Simulation summary

Zr3Pt (Pm-3n, no. 223) was studied in EAM (force field), where its bulk modulus B0 equals 113 GPa.

Within DFT-HSE06, V2Rh3 (Immm) (at 16 GPa) is found to have a theoretical band gap of 0.00 eV.